DFT results

Within r²SCAN, the gallium antimonide (001) surface in P4_2/mnm, no. 136 (8.7 Å thick layer) is found to have an average nearest-neighbor distance of 2.628 Å, a height difference between the highest and lowest nuclei in the film of 6.994 Å and a smallest interatomic separation of 2.615 Å.
A (100)-oriented film of CaAu2In2 (about 9 Å thick, orientation given in the ordered crystal's axes, with silicon in place of the outermost indium) was studied in GGA-PBEsol, where its average nearest-neighbor distance equals 2.647 Å, its thickness d from the bottommost to the topmost atom equals 6.405 Å and its dNN between a substituted site and the rest of the film equals 2.459 Å.
the LaYPS (11-20) surface in R3m, no. 160 (4.0 Å thick layer) was studied in r²SCAN, where its average nearest-neighbor distance equals 2.664 Å, its height difference between the highest and lowest nuclei in the film equals 2.128 Å and its smallest interatomic separation equals 2.622 Å.
Within r²SCAN, the ScAuIn (10-10) surface in P6_3/mmc, no. 194 (16.5 Å thick layer) is found to have an average nearest-neighbor distance of 2.800 Å, a height difference between the highest and lowest nuclei in the film of 14.92 Å and a smallest interatomic separation of 2.620 Å.